DFT results

Compound	System	Functional	Nearest-neighbor Zn-Si distance (shortest) [Å]	Nearest-neighbor Zn-Ti distance (shortest) [Å]	QTAIM (Bader) atomic charge of the Zn solute [e]	Increase in normal expansion over the pure, solute-free grain boundary [Å]
Zn substitutionals on Si sites at the (131) TB in C54 TiSi2	1.37 solute atoms per nm², with a the shortest axis and c the longest	r2SCAN meta-GGA	2.48	2.53	-0.30	-0.04